{"compound": "GaAl4As3Sb2", "space_group": "R3m", "system": "(11-20) surface, 4.2 Å film", "method": "DFT-HSE06", "theoretical smallest direct gap [eV]": 2.497}